Computed values

| Compound | Space group | System | Method | Largest spin moment on one atom [μB] |
|---|---|---|---|---|
| Na2HgMnCl6 | R3 | spins ferromagnetic | SCAN | 4.512 |